Computed values

formula; symmetry; method; B0 [GPa]
Pb₂Mn₃O₈; C2/m; r2SCAN+rVV10; 84
Ca₇FePt₂₄O₄₈; Cmmm; r²SCAN; 209
YPdAu₂; Pmmn; LDA; 151
Ta₅Ge₃B; P6₃/mcm; LDA; 230
Ca₃Pd₂; R3̄; r²SCAN; 41
Lu₂Mn₁₂P₇; P6̄; r²SCAN; 88
Ti₄Cd₂O; C2/m; r²SCAN; 115
Sc₆As₅Te; C2/m; r2SCAN+rVV10; 90
AgMgGaSe₃; Cm; r2SCAN+rVV10; 56
ZrTa₂C₃; P3̄m1; r²SCAN; 302
BiIn₂Te₃; Immm; r2SCAN+rVV10; 44
Ga₂GeTe; I4̄2d; PBEsol; 52
AgMo₆Se₈; R3̄; r²SCAN; 53
BeIn₂SiN₄; I4̄2m; r²SCAN; 173
NaLaSn; P6₃/mmc; r²SCAN; 41
Ra7Mn6O19; C2/m; r²SCAN; 106